First-principles data

D03-ordered Fe3Al, (210) slab / DFT-r2SCAN / surface energy 2.20 J/m²
RbAlSiTe4 [I222], (010) slab / DFT-r2SCAN / surface energy 0.10 J/m²
Zr4V3CrAs4 [Pmmm], (001) slab / DFT-r2SCAN / surface energy 1.66 J/m²
Sr2AuCdSnBi [P3m1], (01-12) slab / r2SCAN+rVV10 (remark: perhaps lowered by a distortion) / surface energy 0.74 J/m²
Hf2SBr2 [P63/mmc], (0001) surface / r2SCAN+D4 / surface energy 0.11 J/m²
NbMn2AlC2 [P6_3/mmc], (0001) slab / DFT-r2SCAN / surface energy 1.81 J/m²
cubic perovskite KTaO3, (100) slab / DFT-r2SCAN (remark: may be polar) / surface energy 1.56 J/m²
Zr3O [P6/mmm], (22-41) slab / DFT-PBEsol / surface energy 1.86 J/m²
Be2PN3 [Cmc2_1], (010) slab / DFT-r2SCAN / surface energy 1.95 J/m²
Mn2Fe2AlB4 [Immm], (141) surface / DFT-PBEsol / surface energy 2.60 J/m²
HfTi2C2 [R-3m], (01-15) slab / DFT-r2SCAN / surface energy 2.04 J/m²
V5O6 [P-1], (1-10) slab / DFT-r2SCAN / surface energy 1.27 J/m²
Ca4Mg3H14 [P-62m], (11-22) slab / DFT-r2SCAN / surface energy 0.69 J/m²
PoTeSe [P3m1], (0001) surface / r2SCAN+rVV10 / surface energy 0.18 J/m²
Ag3Sn2Ge3P6 [I-43m], (211) slab / DFT-r2SCAN (remark: may be polar) / surface energy 0.81 J/m²
La2NiN2 [I4/mmm], (110) slab, spin-paired calculation / DFT-r2SCAN / surface energy 0.87 J/m²
Sc3VO6 [R-3], (21-34) slab / DFT-r2SCAN / surface energy 1.40 J/m²
Cs2TlGeTe4 [C2], (201) slab / DFT-r2SCAN (remark: perhaps lowered by a distortion) / surface energy 0.16 J/m²
CoRhGe [Cmcm], (110) slab / DFT-r2SCAN / surface energy 1.77 J/m²
monoclinic N2O4, (11-1) slab / r2SCAN+rVV10 / surface energy 0.14 J/m²
KSbTeSe [P2_1/c], (010) slab / r2SCAN+rVV10 / surface energy 0.24 J/m²
B2N2Se [P2_1], (001) slab / DFT-r2SCAN / surface energy 0.03 J/m²
MgBe(SeO4)2 [P-4], (210) slab / DFT-r2SCAN (remark: perhaps lowered by a distortion) / surface energy 0.67 J/m²
SrI2 [Pbca], (210) slab / r2SCAN+rVV10 / surface energy 0.29 J/m²
Ba3LaMo3O12 [P-1], (001) slab / r2SCAN+U / surface energy 0.47 J/m²
BeAl2O4 [Fd-3m], (210) slab / DFT-r2SCAN / surface energy 2.06 J/m²
ZnSn3Sb2 [Pmma], (013) slab / r2SCAN+rVV10 / surface energy 0.69 J/m²
V5Te4 [C2/m], (20-1) slab / r2SCAN+rVV10 / surface energy 0.41 J/m²
Mg2FeO2(BO3) [Pbam], (201) surface / r2SCAN+U (remark: may be polar) / surface energy 1.31 J/m²
Li2CdSnGe [Imma], (011) surface / DFT-r2SCAN / surface energy 0.44 J/m²
MoFeGe [F-43m], (100) surface, no spin / r2SCAN+rVV10 / surface energy 3.35 J/m²
Cs3TlSc2Te6 [C2/c], (130) slab / DFT-r2SCAN / surface energy 0.09 J/m²